## Ag8ZnAl7O16 (01-12) [R-3m], slab: large
BEEF-vdW, on RPBE's structures results
adsorption energy of O by BEEF-vdW: 2.99 eV
adsorption energy of OOH by BEEF-vdW: 3.93 eV
adsorption energy of O less that of OOH by BEEF-vdW: -0.95 eV

## KTa8C4Se8 (0001) [P-3m1], slab: large
BEEF-vdW, on RPBE's structures results
adsorption energy of O by BEEF-vdW: 2.09 eV

## Nb2N3 (0 1 3) [Pnma], slab: large
BEEF-vdW, on RPBE's structures results
adsorption energy of O by BEEF-vdW: -0.04 eV

## Hf2Zr2C3Bi2 (0001) [P-3m1], slab: large
BEEF-vdW, on RPBE's structures results
adsorption energy of O by BEEF-vdW: 2.50 eV

## Co7Ni2 (0001) [P-31m]
BEEF-vdW, on RPBE's structures results
adsorption energy of O by BEEF-vdW: -0.09 eV

## Co3Ga2 [P4/mmm], (110) surface
BEEF-vdW, on RPBE's structures results
adsorption energy of O by BEEF-vdW: -0.10 eV

## Sc2AsP [I41/amd], (100) surface, slab: large
BEEF-vdW, on RPBE's structures results
adsorption energy of O by BEEF-vdW: -0.09 eV

## Pd3Au7 (0 0 1) [C2/m], slab: large
BEEF-vdW, on RPBE's structures results
adsorption energy of O by BEEF-vdW: 2.41 eV
adsorption energy of OOH by BEEF-vdW: 3.97 eV
adsorption energy of O less that of OOH by BEEF-vdW: -1.55 eV

## CoPt8 (3 0 1) [I4/mmm]
BEEF-vdW, on RPBE's structures results
adsorption energy of O by BEEF-vdW: 1.02 eV
adsorption energy of CO by BEEF-vdW: -1.47 eV
adsorption energy of O less that of CO by BEEF-vdW: 2.49 eV

## Ag4MgAl3O8 (10-11) [R-3m], slab: large
BEEF-vdW, on RPBE's structures results
adsorption energy of O by BEEF-vdW: 3.01 eV
adsorption energy of OOH by BEEF-vdW: 4.18 eV
adsorption energy of O less that of OOH by BEEF-vdW: -1.17 eV